compound  system  functional  remark  shortest edge of the pseudocubic cell [Å]  middle edge of the pseudocubic cell [Å]  longest edge of the pseudocubic cell [Å]
monoclinic (P21/c) HfO2 with Ga on 12.5% of the cation sites and Nb on 12.5% of the cation sites  stress-free, one quasi-random Hf24Ga4Nb4O64 cell  LDA  not checked against measurements  5.008  5.064  5.218